Calculated properties

r²SCAN+U and HSE06 run on wolframite-type FeVO4 (P2/c, monoclinic) finished: static relative permittivity = 37.3